{"formula": "V₄GaGeC₂", "sg": "P6̄m2, no. 187", "xc": "HSE12", "near-Fermi-level density of states (DOS, window half-width ≈ 0.2 eV) [states/eV per atom]": 0.269, "isotropic shear modulus μ (Hill approximation) [GPa]": 125.5, "Young's modulus (Voigt–Reuss–Hill average) [GPa]": 313.8, "stiffness matrix element C11 [GPa]": 331.6, "stiffness matrix element C12 [GPa]": 105.0, "stiffness matrix element C13 [GPa]": 170.6}